Simulation summary

According to derived from perturbation theory for the dielectric response (r²SCAN), orthorhombic GaTeCl in Pnnm has a difference between the two highest principal refractive indices of 0.210.

At the derived from perturbation theory for the dielectric response (r²SCAN) level, monoclinic bismuth telluride chloride in P21/m shows a difference between the two highest principal refractive indices of 0.373.

At the derived from perturbation theory for the dielectric response (r²SCAN) level, monoclinic TlHgF2 in C2/m shows a difference between the two highest principal refractive indices of 0.245.

According to derived from perturbation theory for the dielectric response (r²SCAN), orthorhombic HgICl in Pmc21 has a difference between the two highest principal refractive indices of 0.403.